Computed values

tetragonal In2Ir3V [P4/mmm, #123] by r2SCAN -> density of states within about 0.2 eV of the Fermi level 0.670 states/eV per atom
CaF2-type platinum dialuminide, Co-for-Al substitution, 1 of 16 replaced by optPBE-vdW -> density of states within about 0.4 eV of the Fermi level 0.475 states/eV per atom, spin polarisation near the Fermi level -13.49 %, net spin moment of the cell 0.762 μB, largest spin moment on one atom 0.981 μB
tetragonal SrCrO4 (strontium chromate) [I4_1/a, #88], (001) slab, 9.2 Å thick film by HSE06 -> theoretical band gap 4.00 eV [expt.: bulk SrCrO4 (P21/c): band gap 2.44 eV]
B1 strontium sulfide, (110) slab, 4.2 Å thick film by MS2 -> theoretical smallest direct gap 3.091 eV [expt.: bulk SrS (NaCl structure, Fm-3m): smallest direct gap 4.83 eV (2 K, at X)]
zinc silicate-II, Ti-for-Si substitution, 1 of 4 replaced by r2SCAN -> substitution energy -0.43 eV
MgMoN2 [P63/mmc], Hf substituting for Mg, 1 in 8 by r2SCAN -> lattice constant a 2.948 Å, lattice constant c 10.48 Å, mean distance from the doped site to its 6 nearest neighbours 2.162 Å, change in volume per atom 2.237 %
monoclinic Au3PdSr4Zn4 [Pm, #6] by PET-OMat-S (machine-learned potential) -> volume 24.0 Å³ per atom
hexagonal Pb3SnZr5 [P6_3/mcm, #193], In-for-Sn substitution, 1 of 4 replaced by LAK -> density of states within about 0.4 eV of the Fermi level 0.560 states/eV per atom
FeCoNiAl [F-43m], neutral Ni-on-Al antisite, 32-atom cell by PBEsol+DMFT -> largest lasting moment of a d shell in the paramagnet 2.532 μB, largest instantaneous moment of a d shell 2.744 μB
orthorhombic CoPSc [Pnma, #62], (010) slab, 7.4 Å thick film by PBEsol -> work function 4.04 eV
orthorhombic Al8Cu2Ni2RuW3 [Fmmm, #69] by HISS+SOC -> density of states within about 0.4 eV of the Fermi level 0.319 states/eV per atom
Ba3Cr2O8 [R-3m], Mn substituting for Cr, 1 in 4 by PBEsol -> substitution energy 1.19 eV
6R-TaSe2 [R3m], Ti substituting for Ta (site 1 of 2), 1 in 8 by rVV10 (remark: doubtful: the cells may differ in a second way, such as a distortion that only some of them made, so their differences needn't come from the stated change) -> substitution energy -1.14 eV
1T-TaS2 [P-3m1], Ti substituting for Ta, 1 in 9 by LDA -> density of states within about 0.4 eV of the Fermi level 0.469 states/eV per atom
WMoGe2 [P-6m2], (11-20) surface, 9.5 Å film by r2SCAN+SOC -> work function 4.48 eV
LiCdBO3 [P-1], (001) surface, 11.0 Å film by BEEF-vdW -> electron affinity 3.39 eV
VSnS2Se2 [P2/m], sheet, 1 layer by vdW-DF-C09 -> cleavage energy 0.45 J/m²
hexagonal Al5Ba3SnSr2 [P-6m2, #187], neutral Ba-on-Sr antisite, pure-element reservoirs, 33-atom supercell by r2SCAN+SOC (remark: doubtful: it includes the strain energy of another functional's geometry) -> formation energy -0.06 eV
orthorhombic In6Ti5 [Immm, #71], (001) slab, 13.2 Å thick film by OFR2 -> theoretical band gap 0.00 eV
monoclinic BiS2Sc [C2/c, #15], (010) slab, 5.5 Å thick film by HSE06 -> electron affinity 4.30 eV
CoSeBr [Pmmn] by TASK (remark: doubtful) -> spin polarisation near the Fermi level 32.43 %
tetragonal Cu3In [I4/mmm, #139], Pd-for-Cu substitution (site 2 of 2), 1 of 24 replaced by SOGGA (remark: doubtful: it includes the strain energy of another functional's geometry) -> substitution energy -0.79 eV
orthorhombic InLuPd6Sc3Y [Imm2, #44] by optPBE-vdW -> density of states within about 0.4 eV of the Fermi level 0.618 states/eV per atom, energy of mixing from YLu2Sc3Pd6 and YIn2Sc3Pd6 in the Immm structure 6.414 meV/atom
monoclinic ordered Cd0.2Hg0.6Zn0.2Te [Cm, #8], neutral Hg vacancy (site 1 of 3), pure-element reservoirs, 30-atom supercell by HSE06 (remark: doubtful: it includes the strain energy of another functional's geometry) -> formation energy 2.32 eV
tetragonal AlPd2ScSr [I-4m2, #119], (100) slab, 6.4 Å thick film by HSE06 -> work function 3.51 eV
tetragonal Pd9VZn2 [P4/mmm, #123], neutral vanadium-on-Zn antisite, pure-element reservoirs, 48-atom supercell by r2SCAN+SOC (remark: doubtful: it includes the strain energy of another functional's geometry) -> formation energy -0.04 eV
rhombohedral AgPt4 [R-3m, #166], neutral Pt vacancy (next to 12 Pt), in the silver-rich limit, using a cell of 35 atoms by PBEsol -> formation energy 0.80 eV
rhombohedral BaSi2 (barium disilicide) [R-3m, #166], Sr-for-Ba substitution, 1 of 8 replaced by r2SCAN -> density of states within about 0.4 eV of the Fermi level 0.274 states/eV per atom
tetragonal MoO4Zr [I4_1/amd, #141], Ti-for-Zr substitution, 1 of 4 replaced by PBEsol -> net spin moment of the cell 8 μB, largest spin moment on one atom 1.345 μB
tetragonal Ca4PbTe5 [I4/mmm, #139] by PBEsol -> volume 31.7 Å³ per atom
orthorhombic Ag2CdSe2SiTe2 [Fmm2, #42], As-for-Te substitution, 1 of 8 replaced by r2SCAN -> lattice constant a 8.331 Å, lattice constant b 8.688 Å, lattice constant c 12.41 Å, mean distance from the doped site to its 4 nearest neighbours 2.497 Å, change in volume per atom -1.807 %
NbRh2Al [P4/mmm], (110) surface, 8.1 Å film by PBEsol -> work function 4.63 eV